Calculations on MgCoF5 (C2/c) with PBE+U yield a magnetic moment of 0.00 μB/atom.